Calculated properties

r²SCAN predicts that hexagonal Rh₂Sn₃ (112̄0) (space group P6₃/mmc) (4.2 Å film) has a calculated VBM–CBM gap of 0.00 eV. HSE predicts that 1T-TiS2 (space group P-3m1) has a calculated VBM–CBM gap of 0.55 eV. Experimentally, TiS2 (P-3m1) has a band gap of 0.17 eV (1T). BLYP predicts that the (100) surface of Au3Al2 (space group Pnma) (6.0 Å film) has a calculated VBM–CBM gap of 0.00 eV. HISS predicts that monoclinic Co₂P₂O₇ (010) (space group P2₁/c) (9.7 Å film) (remark: not the ground state) has a calculated VBM–CBM gap of 5.98 eV.